First-principles data

Ti2AlN (space group P63/mmc), cleavage along the (0001) plane, hexagonal MAX phase, split between the Ti and Al planes, 2.24 Å apart by r²SCAN (remark: r2SCAN probably overstates the clean faces' magnetism) → unrelaxed separation energy at an opening displacement of 1.05 Å 2.414 J/m^2, unrelaxed separation energy at an opening displacement of 1.4 Å 3.214 J/m^2, unrelaxed separation energy at an opening displacement of 1.9 Å 4.001 J/m^2, unrelaxed separation energy at an opening displacement of 2.6 Å 4.458 J/m^2, unrelaxed separation energy at an opening displacement of 3.6 Å 4.635 J/m^2, decohesion energy for complete rigid separation 4.698 J/m^2
vanadium trialuminide (space group I4/mmm), cleavage along the (101) plane, tI8 D0₂₂, Al/Al termination, cut between layers 0.85 Å apart by r²SCAN (remark: r2SCAN probably overstates the clean faces' magnetism) → unrelaxed separation energy at an opening displacement of 1.4 Å 2.915 J/m^2, unrelaxed separation energy at an opening displacement of 1.9 Å 3.484 J/m^2, unrelaxed separation energy at an opening displacement of 2.6 Å 3.894 J/m^2, unrelaxed separation energy at an opening displacement of 3.6 Å 4.157 J/m^2, decohesion energy for complete rigid separation 4.285 J/m^2
indium monoarsenide (space group F-43m), cleavage along the (100) plane, cleavage between adjacent In and As planes spaced 1.53 Å apart by r²SCAN (remark: may depend on the slab's thickness) → decohesion energy for complete rigid separation 2.995 J/m^2
Ir3Ta (space group Pm-3m), cleavage on the (100) plane, L12 structure, cut between atomic planes 1.95 Å apart, with Ir and Ta outermost on one side and Ir on the other by r²SCAN → unrelaxed separation energy at an opening displacement of 0.15 Å 0.216 J/m^2, unrelaxed separation energy at an opening displacement of 0.3 Å 0.738 J/m^2, unrelaxed separation energy at an opening displacement of 0.45 Å 1.423 J/m^2, unrelaxed separation energy at an opening displacement of 0.6 Å 2.173 J/m^2, unrelaxed separation energy at an opening displacement of 0.8 Å 3.163 J/m^2, unrelaxed separation energy at an opening displacement of 1.05 Å 4.272 J/m^2
Ru (space group P63/mmc), cleavage through a sheet of Pd on Ru sites in the (0001) plane, 3.95 Pd per nm² or 1 per 4 primitive cells of the plane, neutral cell, cut between atomic planes 2.13 Å apart by r²SCAN → unrelaxed separation energy at an opening displacement of 0.25 Å 0.441 J/m^2, unrelaxed separation energy at an opening displacement of 0.45 Å 1.111 J/m^2, unrelaxed separation energy at an opening displacement of 0.53 Å 1.398 J/m^2, unrelaxed separation energy at an opening displacement of 0.65 Å 1.827 J/m^2, unrelaxed separation energy at an opening displacement of 0.9 Å 2.662 J/m^2, unrelaxed separation energy at an opening displacement of 1.4 Å 3.912 J/m^2
tantalum monophosphide (space group I41md), cleavage along the (001) plane, NbAs structure, interlayer spacing of 1.90 Å at the cleavage plane before separation, one face Ta-terminated and the other P-terminated by r²SCAN (remark: r2SCAN probably overstates the clean faces' magnetism) → unrelaxed separation energy at an opening displacement of 0.15 Å 0.155 J/m^2, unrelaxed separation energy at an opening displacement of 0.3 Å 0.538 J/m^2, unrelaxed separation energy at an opening displacement of 0.45 Å 1.050 J/m^2, unrelaxed separation energy at an opening displacement of 0.6 Å 1.623 J/m^2, unrelaxed separation energy at an opening displacement of 0.8 Å 2.389 J/m^2, unrelaxed separation energy at an opening displacement of 1.05 Å 3.227 J/m^2
GaP (space group F-43m), cleavage on the (111) plane, cut between atomic planes 2.36 Å apart, with Ga outermost on one side and P on the other by r²SCAN (remark: may depend on the slab's thickness) → decohesion energy for complete rigid separation 3.300 J/m^2
metallic rhodium (space group Fm-3m), cleavage along the (211) plane, bulk interplanar distance at the cut d = 0.78 Å by r²SCAN (remark: r2SCAN probably overstates the clean faces' magnetism) → unrelaxed separation energy at an opening displacement of 0.15 Å 0.166 J/m^2, unrelaxed separation energy at an opening displacement of 0.3 Å 0.551 J/m^2, unrelaxed separation energy at an opening displacement of 0.45 Å 1.028 J/m^2, unrelaxed separation energy at an opening displacement of 0.51 Å 1.228 J/m^2, unrelaxed separation energy at an opening displacement of 0.6 Å 1.526 J/m^2, unrelaxed separation energy at an opening displacement of 0.8 Å 2.158 J/m^2
MoSi2 (space group I4/mmm), cleavage through a sheet of Si on Mo sites in the (001) plane, C11b structure, 2.44 Si per nm² or 1 per 4 primitive cells of the plane, neutral cell, cut between atomic planes 1.33 Å apart, with Si outermost on both sides by r²SCAN → unrelaxed separation energy at an opening displacement of 2.2 Å 3.730 J/m^2, decohesion energy for complete rigid separation 4.066 J/m^2